First-principles data

Crystal  Symmetry  Theory  Result
CaZr2TeO8  Cmmm  r2SCAN  electron occupation of the 4d subshell per zirconium atom 1.7; normalized first moment of the occupied Zr 4d projected density of states about the VBM -3.16 eV; electron occupation of the 5s subshell per tellurium atom 0.7; normalized first moment of the occupied Te 5s projected density of states about the VBM -9.54 eV; electron occupation of the 5p subshell per tellurium atom 1.2; normalized first moment of the occupied Te 5p projected density of states about the VBM -5.62 eV
La2PTe  R-3m  r2SCAN+rVV10  electron occupation of the 5d subshell per lanthanum atom 2.0; electron occupation of the 4f subshell per lanthanum atom 0.2; occupied La 4f band center relative to the Fermi level -2.30 eV; electron occupation of the 3p subshell per phosphorus atom 3.8; occupied P 3p band center relative to the Fermi level -2.62 eV; electron occupation of the 5s subshell per tellurium atom 1.6